tetragonal WSi2 (I4/mmm), 0.2 atomic percent excess tungsten | r2SCAN + transition-state theory with r2SCAN vibrations (remark: this method missed its lab check on diffusion in compounds; uses lower magnetic states in which it wasn't relaxed; may not be converged with the cell's size; a lower path may exist) | activation energy for net-transport (non-tracer) diffusion of whole formula units in the basal plane at 300 °C 1.26 eV | log10[D_f.u. (cm² s⁻¹)] for net mass transport, not tracer diffusion, at 100 °C, ⊥ c -21.4 | log10[D_f.u. (cm² s⁻¹)] for net mass transport, not tracer diffusion, at 300 °C, ⊥ c -15.4 | log10[D_f.u. (cm² s⁻¹)] for net mass transport, not tracer diffusion, at 400 °C, ⊥ c -13.8 | D_0 for net transport of whole formula units (not tracer), ⟂ c 4e-05 cm²/s | activation volume of the effective mass-transport diffusion coefficient of complete formula units, non-tracer, ⊥ c 0.32 atomic volumes